Task: estimate the ωB97M-V/SMD//B3LYP-D4 with no outer waters result for aqueous [MnO3(OH)] (tetrahedral, singlet).
Answer: Wiberg bond order, Mn–oxo (minimum) 1.59, largest Wiberg bond order between Mn and an oxo ligand 1.60 and Mn–OH Wiberg bond index 0.76